Simulation summary

According to DFT (r2SCAN), the Hf-Rh-Ir-In compound HfRhIrIn in F$\bar{4}$3m has a magnetization M of 0.1 μB/atom.

At the DFT (r2SCAN) level, MoRhPt3 in Cm shows an absorption cross section per particle volume (C$_{abs}$/V) for a small sphere immersed in water, 400 to 700 nm of 7.0 μm²/μm³ and an absorption cross section per particle volume (C$_{abs}$/V) for a small sphere immersed in water, 700 to 1350 nm of 2.4 μm²/μm³.

At the DFT (r2SCAN) level, L21 MnRh$_{2}$Si shows a reflectance at 450 nm of 42 %, a reflectance at 550 nm of 43 %, a reflectance at 633 nm of 45 % and a reflectance at 650 nm of 46 %.

At the hybrid DFT (HSE06) level, CoTcO5 in C2/c shows a calculated direct gap E$_{g}$^dir of 2.59 eV.

At the DFT (r2SCAN) level, the Zr-Fe-Ag compound ZrFe$_{4}$Ag in F$\bar{4}$3m shows a nearest-neighbour Fe–Fe distance of 2.45 Å, a distance between the nearest zirconium and iron atoms of 2.90 Å and a distance between the nearest iron and silver atoms of 2.91 Å.

At the DFT (r2SCAN) level, the Sc-Nb-Zn compound Sc$_{2}$NbZn in P4/mmm shows an average Sc Bader charge of 1.32 e, an average Nb Bader charge of -1.31 e and an average Zn Bader charge of -1.33 e.

According to DFT (r2SCAN), Ag5BiS5 in C2/m has a DOS at E$_{F}$ of 0.37 per eV per atom.

According to DFT (r2SCAN), the Sr-Rh-Cu-Zn compound SrRhCuZn in R3m has an electric field gradient (EFG) V$_{zz}$ at copper nuclei of 6.70 ×10²¹ V/m², a η of the EFG at Cu of 0.00, a magnitude of C$_{Q}$(Cu) of 35.6 MHz, a max. NQR freq. (Cu) of 17.8 MHz, an electric field gradient (EFG) V$_{zz}$ at zinc nuclei of 8.17 ×10²¹ V/m² and a η of the EFG at Zn of 0.00.

At the r2SCAN+rVV10 level, the 119Sn Mössbauer spectrum of Cs2MnSnCl6 in Fm-3m shows a δ(Sn) relative to CaSnO$_{3}$ or SnO$_{2}$ of 4.32 mm/s, a Mössbauer quadrupole splitting of tin of 0.02 mm/s, an electric field gradient (EFG) V$_{zz}$ at tin nuclei of -0.27 ×10²¹ V/m² and a η of the EFG at Sn of 0.00.

According to DFT (r2SCAN), the Mo-Rh-Pt compound MoRhPt in Imm2 has an elastic constant C$_{11}$ of 553 GPa, an elastic constant C$_{12}$ of 216 GPa, an elastic constant C$_{13}$ of 113 GPa, an elastic constant C$_{22}$ of 446 GPa, an elastic constant C$_{23}$ of 242 GPa and an elastic constant C$_{33}$ of 493 GPa.

According to r2SCAN+U, the sodium copper platinum oxide NaCuPtO$_{4}$ in C2/m has a mean Na Bader volume of 8.6 Å3, a mean Cu Bader volume of 10.0 Å3, a mean Pt Bader volume of 12.8 Å3 and a mean O Bader volume of 13.3 Å3.

According to r2SCAN+rVV10, C$_{4}$H$_{14}$Ga$_{2}$N$_{2}$Se$_{5}$ in C2/c has a crystal density of 2.97 g/cm^3.

At the r2SCAN+rVV10 level, Cs3Ge2I4Br3 in Immm shows an electric field gradient (EFG) V$_{zz}$ at germanium nuclei of -2.44 ×10²¹ V/m², a η of the EFG at Ge of 0.81, a magnitude of C$_{Q}$(Ge) of 11.5 MHz and a max. NQR freq. (Ge) of 1.82 MHz.

According to r2SCAN+rVV10 shifted to the HSE06 gap, Mg$_{3}$Se$_{2}$S in Cc has an absorption threshold for vertical transitions at α = 1 μm⁻¹ of 3.90 eV, a calculated absorption onset energy minus bandgap of 0.05 eV, an absorption threshold for vertical transitions at α = 10 μm⁻¹ of 4.90 eV, a direct-transition absorption coefficient α(589 nm) of 0.00 per μm and an ideal PCE at 0.5 μm absorber thickness (direct transitions only) of 0.1 %.

According to r2SCAN + SOC, the calcium manganese tantalum oxide Ca$_{2}$MnTaO$_{6}$ in P$\bar{1}$ has a Mn orbital moment for magnetization along [0.54 0.56 1] of -0.031 μ_B and a Mn orbital moment for magnetization along [0.84 1 −0.20] of -0.008 μ_B.

According to r2SCAN+rVV10, the cesium mercury bromide CsHgBr$_{2}$ in I$\bar{4}$2m has a formation energy from the elements of -1.2 eV/atom.